Simulation summary

Task: estimate the r2SCAN result for K2SnTeO6 (space group R3).
Answer: a-axis lattice constant 5.428 Å and lattice constant c 18.22 Å

Task: estimate the PET-MAD-S 1.6 (machine-learned potential) result for Ba3SrS2H4 (space group Cm).
Answer: bulk modulus K 39 GPa

Q: What does r2SCAN give for a (1 1 0)-oriented Co2Pt2Cu surface (space group Imm2) (thickness t = 4.3 Å)?
A: The near-Fermi-level density of states (DOS, window half-width ≈ 0.2 eV) is 0.717 states/eV per atom, the spin polarization ratio near the Fermi energy is -44.10 % and the maximum spin magnetic moment on a single atom is 2.219 Bohr magnetons.

Task: estimate the HSE06 result for Al substituting for Cd (site 5 of 7) in Cd7STe6 (space group R3m) (1 in 21) (remark: doubtful: it includes the strain energy of another functional's geometry).
Answer: energy of substitution 0.53 eV

Task: estimate the MACE-MPA-0 (machine-learned potential) result for NiCu3Al4 (space group Cmmm).
Answer: mean atomic volume 12.9 Å3/atom

Q: What does BEEF-vdW give for a neutral Cu interstitial in TiMoSeTe3 (space group P-1) (24-atom cell, from the pure elements) (remark: doubtful: it includes the strain energy of another functional's geometry)?
A: The energy of formation is 0.35 eV.

Task: estimate the r2SCAN0 result for Mo at the Nb position in indium niobate (space group P2/c) (1 out of 4) (remark: doubtful).
Answer: computed largest spacing between adjacent energy levels near the Fermi level 2.886 eV

Task: estimate the HSE06 result for a thin (11-20)-oriented layer of BeZnS2 (t_film ≈ 7 Å, surface ∥ parent {110}_cubic, outermost S → O).
Answer: computed electronic band gap 3.84 eV

Task: estimate the TM result for a (1 1 0)-oriented CsLiSeO4 surface (space group F-43m) (thickness t = 14.4 Å) (remark: doubtful: it includes the strain energy of another functional's geometry).
Answer: surface energy 0.34 J/m^2

Task: estimate the PBEsol result for the (100) surface of YMn2Si2 (space group I4/mmm) (3.8 Å film).
Answer: near-Fermi-level density of states (DOS, window half-width ≈ 0.2 eV) 0.823 states/eV per atom and maximum spin magnetic moment on a single atom 2.572 Bohr magnetons

Q: What does HSE06 give for Hf3Si2 (space group P4/mbm) (remark: doubtful: it includes the strain energy of another functional's geometry)?
A: The formation energy from the elements is -0.86 eV/atom.

Q: What does AM05 give for a (11-20)-oriented MgSc2Au4In surface (space group R-3m) (thickness t = 9.4 Å)?
A: The near-Fermi-level density of states (DOS, window half-width ≈ 0.2 eV) is 0.639 states/eV per atom.

Q: What does DD-r2SCANH give for Ba5Au2O8 (space group I4/mmm)?
A: The computed largest spacing between adjacent energy levels near the Fermi level is 3.321 eV and the computed gap between the highest occupied and lowest unoccupied levels is 3.321 eV.

Q: What does r2SCAN give for Zn at the Al position (8-fold site) in BaGa4Al3 (space group P4/mmm) (doped with 8.33% zinc)?
A: The a-axis lattice constant is 4.682 Å, the lattice constant c is 7.808 Å, the mean dopant–neighbour distance over the 8 closest atoms is 2.649 Å and the per-atom volume change ΔV/V0 is -0.818 %.

Q: What does r2SCAN+rVV10 give for a (0 1 0)-oriented Mo3Ag surface (space group Cmmm) (thickness t = 8.7 Å)?
A: The near-Fermi-level density of states (DOS, window half-width ≈ 0.2 eV) is 0.784 states/eV per atom.

Q: What does SOGGA give for a neutral Pt vacancy (5-fold site) in La2Pt3InSi4 (space group P-4m2) (30-atom cell)?
A: The near-Fermi-level density of states (DOS, window half-width ≈ 0.4 eV) is 0.363 states/eV per atom.

Task: estimate the PBEsol result for Au substituting for Ag (7-fold site) in LaAg8Te6 (space group R-3) (1 in 16).
Answer: energy of substitution 0.06 eV

Task: estimate the rev-vdW-DF2 result for a (1 0 1)-oriented Zr8Au surface (space group I4/mmm) (thickness t = 11.6 Å) (remark: doubtful: it includes the strain energy of another functional's geometry).
Answer: surface energy 1.84 J/m^2

Task: estimate the r2SCAN result for a neutral Ni antisite on the Co site (site 3 of 5) in Fe5Co5PtNi (space group Imm2) (pure-element reservoirs, 24-atom supercell).
Answer: energy of formation 0.50 eV

Task: estimate the r2SCAN result for the (11-20) surface of HgZn2S2Se (space group R3m) (9.8 Å film).
Answer: electron affinity 4.14 eV

Q: What does HSE06 give for W at the Ti position in TiVRu (space group I4mm) (1 out of 9)?
A: The near-Fermi-level density of states (DOS, window half-width ≈ 0.4 eV) is 0.329 states/eV per atom.

Task: estimate the DD-RSH-CAM result for a neutral As antisite on the Sb site (site 1 of 4) in ordered AlAs0.375Sb0.625 (space group Pm) (periodic cell with 64 atoms).
Answer: computed largest spacing between adjacent energy levels near the Fermi level 1.509 eV and computed gap between the highest occupied and lowest unoccupied levels 1.509 eV

Task: estimate the HSE06 result for the (11-20) surface of NaRhSe2 (space group R-3m) (7.6 Å film).
Answer: computed minimum direct band gap 1.161 eV

Q: What does PET-MAD-S 1.6 (machine-learned potential) give for a (0 1 0)-oriented MgCd2STe2 surface (space group Cm) (thickness t = 8.8 Å)?
A: The surface energy is 0.33 J/m^2.

Task: estimate the PBEsol result for Sc8Pt6SnGe (space group Fmm2).
Answer: formation energy from the elements -1.07 eV/atom

Q: What does PBEsol give for a (0 1 0)-oriented CaMg2Cu2 surface (space group C2/m) (thickness t = 8.1 Å)?
A: The surface energy is 0.96 J/m^2.

Q: What does TASK give for CdIn2SnAs4 (space group I-42m)?
A: The computed electronic band gap is 0.47 eV.

Q: What does PBEsol give for Ru at the Pd position in L12 PdCu3 (1 out of 8)?
A: The energy of substitution is 1.79 eV.

Task: estimate the PBEsol result for a (001) film of Pd2Au4In3 (about 8 Å thick (on the ordered crystal's own axes), with Ag for the outermost In).
Answer: ⟨dNN⟩ 2.703 Å, thickness d from the bottommost to the topmost atom 6.934 Å and nearest-neighbour distance from a substitution site to the rest of the slab 2.752 Å

Q: What does HSE06 give for a (11-20)-oriented ZnInAsTe surface (space group R3m) (thickness t = 10.7 Å)?
A: The computed electronic band gap is 1.49 eV.

Task: estimate the PBEsol result for the (101) surface of Zr2Sn (space group I4/mcm) (10.9 Å film).
Answer: WF 3.70 eV

Q: What does MS0 give for Sc3Ga (space group P6_3/mmc) (remark: doubtful: it includes the strain energy of another functional's geometry)?
A: The formation energy from the elements is -0.31 eV/atom.